Simulation summary

compound, symmetry, case, method, remark, a_iso(²⁷Al) [MHz], ²⁷Al anisotropic hyperfine constant b (A∥ = a + 2b) [MHz]
wurtzite aluminium nitride, P6_3mc, "Ge-on-Al substitution adjacent to a Be-on-Al substitution, charge -1, spin 1/2, about Cs symmetry, nucleus: Al with 4 N at 1.86 to 1.90 Å, 3.16 Å from the atom with the most spin, mean of 2 alike", HSE06, "this charge is never the stable one; rough, as it's sensitive to the k-mesh; the isotropic part lacks core polarization", 13.5, 1.46
sapphire (aluminium oxide), -, "La-on-Al substitution adjacent to a C-on-Al substitution, charge -2, spin 1/2, about C1 symmetry, nucleus: Al with 3 O at 1.80 to 1.88 Å and 1 C at 2.11 Å, 2.11 Å from the atom with the most spin", r²SCAN on HSE06 geometries, the isotropic part lacks core polarization, 22.7, 3.46